Task: estimate the r2SCAN+rVV10 result for La₄Se₂I₃ (P-3m1).
Answer: work function of the lowest termination of the easiest face 3.88 eV

Q: What does DFT (PBEsol) give for ZnHf4N3 (P63/mmc)?
A: The density is 12.82 g/cm³, the energy above competing phases is 48 meV/atom and the states at Fermi level is 0.38 per eV per atom.

Q: What does r2SCAN+rVV10 give for ZrCoP (Pnma)?
A: The volume is 13.7 Å³ per atom.

Q: What does DFT (r2SCAN) give for the (20-21) surface of HfRuP (P-62m)?
A: The work function is 4.01 eV.

Q: What does HSE06+D3 give for yttrium indium sulfide (YInS₃) (P2₁/m)?
A: The theoretical band gap is 3.04 eV.

Task: estimate the DFT (r2SCAN) result for a Zn interstitial in G-La₂Si₂O₇.
Answer: binding energy of one added Zn atom -2.15 eV, voltage for one added Zn atom -1.07 V, volume that one added Zn atom takes up 12.6 Å³ and change of the cell's net moment with one Zn atom added 0.00 μB

Task: estimate the r2SCAN+rVV10 result for a neutral vacancy on the Cd sublattice in cadmium tin arsenide (CdSn₂As₂) (R-3m) (Cd-rich conditions).
Answer: formation energy 0.32 eV

Q: What does the study of a defect (r2SCAN, against HSE06's band edges) give for a Li interstitial in beryllium tin phosphide (BeSnP₂) (I-42d)?
A: The defect's formation energy in mid-gap, under the growth that favours it is 0.87 eV and the interstitial's formation energy in mid-gap, from its element is -0.18 eV.

Task: estimate the r2SCAN+rVV10 result for titanium telluride (TiTe₃) (P2₁/m).
Answer: barrier to sliding 2.19 meV/Å² and barrier to sliding, at the harder gap if there are two 2.19 meV/Å²

Q: What does r2SCAN+U give for AgCoF6 (P-1)?
A: The formation energy is -1.64 eV per atom.

Task: estimate the DFT (r2SCAN) result for Rb4B9S9 (P-1).
Answer: bulk modulus 15 GPa

Task: estimate the r2SCAN, against HSE06's band edges result for a C interstitial in orthorhombic ZnGeN₂ (Pna2₁).
Answer: defect's donor level, below the conduction-band bottom 1.36 eV and defect's deepest level, from the nearer band edge 1.36 eV

Task: estimate the DFT (PBEsol) result for Sc2Zr3Ge4 (P21/c).
Answer: formation energy -0.91 eV per atom

Q: What does DFT (r2SCAN) give for LiHf2Re (Fm-3m)?
A: The net magnetic moment is 0.00 μB per atom.

Q: What does DFT (r2SCAN) give for silver zinc indium sulfide (AgZn₃InS₅) (C222₁)?
A: The net magnetic moment is 0.00 μB per atom.

Task: estimate the HSE06 with spin-orbit coupling where it matters, averaged at 300 K, over all directions result for silver magnesium indium telluride (AgMg₂InTe₄) (I-42m).
Answer: mean hole mass in HSE06 0.68 mₑ